DFT results

We ran PBEsol+DMFT on ordered W0.5Mo0.5Al [Pm, no. 6] (fixed WMoNi2 cell) and found that its maximum long-time d-shell magnetic moment in the paramagnetic phase is 0.039 μB, its largest equal-time local magnetic moment of any d shell is 1.698 μB and its quasiparticle mass renormalisation is 1.040.
When ScNiRh2B2 (scandium nickel rhodium boride) [Cccm, no. 66] is calculated with PBEsol+DMFT, the maximum long-time d-shell magnetic moment in the paramagnetic phase is 0.041 μB, the largest equal-time local magnetic moment of any d shell is 1.238 μB and the quasiparticle mass renormalisation is 1.099.
When intermetallic MnWV4 [F-43m, no. 216] is calculated with PBEsol+DMFT, the maximum long-time d-shell magnetic moment in the paramagnetic phase is 2.445 μB and the largest equal-time local magnetic moment of any d shell is 3.041 μB.
When CaNb2O6 [C2/m] (on the lattice of SrNb2O6) is calculated with PBEsol+DMFT, the maximum long-time d-shell magnetic moment in the paramagnetic phase is 0.019 μB and the largest equal-time local magnetic moment of any d shell is 1.370 μB.
When TiTa4 [R-3m] is calculated with PBEsol+DMFT, the maximum long-time d-shell magnetic moment in the paramagnetic phase is 0.216 μB, the largest equal-time local magnetic moment of any d shell is 1.616 μB and the quasiparticle mass renormalisation is 1.058.
We ran PBEsol+DMFT on delafossite CuAlO2 [R-3m] and found that its maximum long-time d-shell magnetic moment in the paramagnetic phase is 0.005 μB and its largest equal-time local magnetic moment of any d shell is 0.364 μB.
When FeSi (iron silicide) [P6/mmm, no. 191] is calculated with PBEsol+DMFT, the maximum long-time d-shell magnetic moment in the paramagnetic phase is 0.851 μB, the largest equal-time local magnetic moment of any d shell is 1.828 μB and the quasiparticle mass renormalisation is 2.271.
We ran PBEsol+DMFT on KNaLiVTe4 [I-4] and found that its maximum long-time d-shell magnetic moment in the paramagnetic phase is 0.030 μB and its largest equal-time local magnetic moment of any d shell is 1.800 μB.